Calculated properties

crystal; functional; remark; ΦBn [eV]; ΦBp [eV]
Pm-3n V3Si(111) contact to P6_3mc GaN(0001)A; r²SCAN+rVV10 with HSE06 band edges; this method failed a lab check: a barrier's change between two metals on one substrate; 1.08; 2.12
P6_3/mmc Ru(0001) contact to Pnma YAlO3(001), lattice match 2; r²SCAN+rVV10 with HSE06 band edges; this method failed a lab check: a barrier's change between two metals on one substrate; 3.45; 3.90